Simulation summary

Compound & Symmetry & Theory & Remark & Result \\
\hline
beryllium selenide & No. 164 & LDA & - & cell volume per atom 17.5 Å3/atom \\
SrPt3Tl2 & P6/mmm & r²SCAN & - & volumetric mass density 13.78 g/cm3; average nearest-neighbor distance ⟨d$_{NN}$⟩ 2.878 Å; unit-cell edge length a 5.830 Å; c-axis lattice parameter 4.427 Å; mean distance d$_{avg}$ of the 6 nearest atoms from the Tl site 2.781 Å \\
Ba4 Cl5 Sb1 & No. 71 & r²SCAN & - & static dielectric constant 8.9 \\
C2 I1 K1 N2 & No. 12 & GGA-PBEsol & - & unit-cell edge length a 7.333 Å; b 4.489 Å; c-axis lattice parameter 9.130 Å; volumetric mass density 2.410 g/cm3; average nearest-neighbor distance ⟨d$_{NN}$⟩ 1.629 Å; average distance d$_{avg}$ from I to the 2 nearest atoms 2.262 Å \\
Cd2Zn3S3Te2 & Cm & PET-OMat-S (machine-learned potential) & - & Hill shear modulus 22.00 GPa; isotropic Young's modulus in the Voigt–Reuss–Hill (VRH) scheme 57.57 GPa; Poisson's ratio ν$_H$ in the Hill approximation 0.309; polycrystalline longitudinal elastic wave velocity v$_l$ 4.005 km/s; S-wave velocity of the polycrystalline material 2.107 km/s; elastic Debye temperature θ$_D$ 237.1 K \\
Sn2HfSiO8 & C2/m & MGGAC & - & directional harmonic mean hole mass ⟨1/m$_h$*⟩⁻¹ 1.687 m_e \\
Cd7 S4 Se3 & No. 160 & PET-OMat-S (machine-learned potential) & without LO-TO splitting & top zone-centre optical mode 276 1/cm \\
Al6 Hf2 Y1 & No. 191 & GGA-PBEsol & without LO-TO splitting & top zone-centre optical mode 433 1/cm \\